First-principles data

When orthorhombic B1 N1 V3 [Pnma] is calculated with r2SCAN meta-GGA, the incompressibility is 281 GPa. When rhombohedral Ga6 Li1 Si1 [R-3m] is calculated with r2SCAN meta-GGA, the incompressibility is 61 GPa. We ran r2SCAN+U on rhombohedral Bi7 Mo7 O30 [R3] and found that its incompressibility is 44 GPa. We ran r2SCAN meta-GGA on hexagonal Cd1 Hg4 Sr1 [P-6] and found that its incompressibility is 34 GPa. When monoclinic Cu2 K4 O3 [C2/c] is calculated with r2SCAN+U, the incompressibility is 30 GPa. We ran r2SCAN+rVV10 on trigonal Bi6 La1 Se2 [P-3m1] and found that its incompressibility is 39 GPa. We ran r2SCAN meta-GGA on Rh2Zr2O7 [Fd-3m] and found that its incompressibility is 255 GPa. We ran r2SCAN meta-GGA on monoclinic Ag1 Cs1 In3 Rb1 Te6 [C2/c] and found that its incompressibility is 20 GPa. We ran r2SCAN+rVV10 on monoclinic Ge1 Pb1 Sn2 Te4 [Cm] and found that its incompressibility is 35 GPa. When trigonal Hg1 O1 [P3221] is calculated with r2SCAN+D4, the incompressibility is 40 GPa. Measurements on Hg1 O1 (Pnma) find a bulk modulus of 44 GPa. We ran GGA-PBEsol on tetragonal Ga1 Hf2 O8 Ta1 [I-42m] and found that its incompressibility is 233 GPa. We ran r2SCAN meta-GGA on monoclinic As1 La3 O12 V2 [C2/c] and found that its incompressibility is 136 GPa. When hexagonal Al6 Ge2 Ru1 [P-62m] is calculated with r2SCAN meta-GGA, the incompressibility is 96 GPa. When hexagonal B2 Rh3 Tb1 [P6/mmm] is calculated with r2SCAN+rVV10, the incompressibility is 233 GPa. When monoclinic O3 Ti2 [C2/c] is calculated with r2SCAN+U, the incompressibility is 181 GPa. Measurements on O3 Ti2 (α-Al2O3 type, R-3c) find a bulk modulus of 206.1 GPa (300 K, isothermal, Hill average of single-crystal constants, ultrasonic pulse). When monoclinic Ba2 Cl1 F7 Zn2 [P21/m] is calculated with r2SCAN meta-GGA, the incompressibility is 65 GPa. When YRh2Si2 [I4/mmm] is calculated with r2SCAN meta-GGA, the incompressibility is 165 GPa. We ran r2SCAN meta-GGA on ZrMnFe4 [F-43m] and found that its incompressibility is 123 GPa. When cubic Sb1 Tc2 Ti1 [Fm-3m] is calculated with GGA-PBEsol, the incompressibility is 232 GPa. We ran r2SCAN meta-GGA on NaInSn3Ge2 [C2] and found that its incompressibility is 43 GPa. We ran GGA-PBEsol on orthorhombic Mg3 N7 Zr4 [Cmmm] and found that its incompressibility is 213 GPa. We ran r2SCAN+rVV10 on rhombohedral Ga1 In1 S2 [R3m] and found that its incompressibility is 33 GPa. When monoclinic Ac1 O4 Ta1 [P21/c] is calculated with r2SCAN meta-GGA, the incompressibility is 102 GPa. When rhombohedral Al1 Ge1 In1 Li1 Sb1 [R3m] is calculated with r2SCAN+rVV10, the incompressibility is 53 GPa. We ran r2SCAN meta-GGA on orthorhombic Au2 Ra1 S4 Si1 [I222] and found that its incompressibility is 34 GPa. When KSb3S5 [P21/c] is calculated with r2SCAN+rVV10, the incompressibility is 20 GPa. When hexagonal Ba3 Ir2 O9 [P63/mmc] is calculated with r2SCAN meta-GGA, the incompressibility is 64 GPa. When monoclinic Co1 Sb1 Te1 [P21/c] is calculated with r2SCAN meta-GGA, the incompressibility is 99 GPa. We ran r2SCAN meta-GGA on trigonal F6 Li2 Sn1 [P-31m] and found that its incompressibility is 66 GPa. We ran r2SCAN+U on Ti5V2O13 [P-1] and found that its incompressibility is 213 GPa. When orthorhombic Cu2 Rb1 Ta1 Te4 [Ama2] is calculated with r2SCAN+rVV10, the incompressibility is 24 GPa. When orthorhombic Si1 Ta1 Tc1 [Pnma] is calculated with r2SCAN meta-GGA, the incompressibility is 238 GPa.